SrCdSi (space group No. 187) by PET-MAD-S 1.6 (machine-learned potential) -> volume 26.8 Å³/atom
SnZnSe2 (space group No. 115) by r²SCAN -> volume 29.3 Å³/atom
Nb2RuCu (space group No. 139) by GGA-PBEsol -> volume 14.9 Å³/atom
2H-SnS2, -0.75% [1-100] uniaxial strain by PBE+D3(BJ) -> volume 22.4 Å³/atom